DFT results

| crystal | space group | functional | mean atomic volume [Å³/atom] |
|---|---|---|---|
| orthorhombic NbMo3 | Immm | MACE-MPA-0 (machine-learned potential) | 16.3 |
| Zr4C2TeSe | P-6m2 | r2SCAN | 17.4 |
| monoclinic Sn2Te5 | C2/m | r2SCAN | 36.7 |
| rhombohedral In4BAs4Sb | R3m | PBEsol | 26.5 |